DFT (r2SCAN) gives CuSO$_4$ [Pnma] (for T = 300 K) a cubic force at classical thermal amplitudes (% of harmonic) of 14, a percent 4-phonon contribution to τ⁻¹ of heat-carrying phonons of 20 and a coherences' conductivity κ$_C$ as a percentage of total lattice thermal conductivity of 15.
r2SCAN+U and HSE06 predicts that CaMn(BO$_3$)$_2$ [R-3] has an ε$_∞$ of 4.01, a lattice contribution to the static dielectric constant of 5.83, an index of refraction of 2.00, a Δn of 0.310, a normal-incidence reflectivity from ε$_∞$ of 0.112 and an α$_e$ of 12.0 Å³ per formula unit.
DFT (r2SCAN) gives silver subfluoride (Ag2F) [P-3m1] a phonon energy at which the cumulative resistivity at 77 K reaches 50% of its total of 10 meV.
DFT (r2SCAN) predicts that Sr$_2$CuZnO$_2$Se$_2$ [P3m1] has a phonon cut-off frequency ν$_{max}$ of 573 1/cm, a phonon band centre of 195 1/cm, a Debye temperature θ$_D$ from the average phonon frequency of 374 K, a width of the largest phonon bandgap of 103 1/cm, a zero-point energy of 36.3 meV atom⁻¹ and a specific heat at constant volume at 298 K of 0.367 J/g·K.
DFT (r2SCAN) gives cerium scandium sulfide (CeScS$_3$) [Pnma] (for T = 600 K) a phonon frequency at 50% of cumulative κ$_{lat}$ (grain size 100 nm) of 58 1/cm and a phonon frequency at 90% of cumulative κ$_{lat}$ (grain size 100 nm) of 242 1/cm.
r2SCAN + SOC predicts that holes in the valence band of BaAg$_2$GeSe$_3$S [P1] (remark: The undoped crystal's own electrons and holes change the coefficient by 10 μV/K or more up to 10¹⁹ per cm³ at 900 K, and the second set's often at heavier doping and lower temperature too. Those values hang on the gap, and on giving electrons and holes the same relaxation time. r2SCAN usually makes a gap too narrow. HSE06 gives these bands a gap of 1.13 eV) has a S at carrier concentration 1e+18 cm⁻³ and T = 600 K of 466 μV K⁻¹, a S at carrier concentration 1e+19 cm⁻³ and T = 600 K of 279 μV K⁻¹ and a S at carrier concentration 1e+20 cm⁻³ and T = 600 K of 112 μV K⁻¹.
r2SCAN+U gives CuMnO3 [P-1] a phonon free energy F$_{ph}$(50 K) of 72 meV atom⁻¹, a phonon free energy F$_{ph}$(100 K) of 71 meV atom⁻¹, a phonon free energy F$_{ph}$(200 K) of 65 meV atom⁻¹, a phonon free energy F$_{ph}$(298 K) of 51 meV atom⁻¹, a phonon free energy F$_{ph}$(600 K) of -24 meV atom⁻¹ and a phonon free energy F$_{ph}$(1000 K) of -180 meV atom⁻¹.
r2SCAN+rVV10 predicts that Sn$_4$SeS$_3$ [Pm] has a Sn-projected mean phonon frequency of 93 1/cm, a Se-projected mean phonon frequency of 127 1/cm and a S-projected mean phonon frequency of 203 1/cm.
r2SCAN and r2SCAN+rVV10 gives bismuth magnesium fluoride (Bi$_2$MgF$_{12}$) [P-1] an ε$_∞$ of 2.45, a lattice contribution to the static dielectric constant of 3.22, an index of refraction of 1.57, a Δn of 0.009, a normal-incidence reflectivity from ε$_∞$ of 0.049 and an α$_e$ of 15.4 Å³ per formula unit.
DFT (r2SCAN) gives CaCu$_3$Ga$_2$Sb$_2$O$_{12}$ [Pn-3] (for T = 300 K) a frequency below which phonons contribute 50% of κ$_L$ of 77 1/cm and a frequency below which phonons contribute 90% of κ$_L$ of 174 1/cm.
HSE06 + SOC predicts that CB electrons in molybdenum oxide (MoO$_3$) [Pc] has a peak τ-scaled power factor σS²/τ at 300 K of 17 ×10¹⁰ W/(m K² s), a peak τ-scaled power factor σS²/τ at 600 K of 37 ×10¹⁰ W/(m K² s) and a peak τ-scaled power factor σS²/τ at 900 K of 51 ×10¹⁰ W/(m K² s).
DFT (r2SCAN) predicts that half-Heusler YPdSb [F-43m] has an average on-site harmonic force constant for yttrium of 129 N/m, an average on-site harmonic force constant for palladium of 92 N/m and an average on-site harmonic force constant for antimony of 123 N/m.